Bi2Sb2SSeTe4 in Cm
functional: HSE06+D3(BJ)
remark: doubtful: it includes the strain energy of another functional's geometry
energy of mixing from Sb4SSeTe4 and Bi4SSeTe4 in the Cm structure: -1.902 meV/atom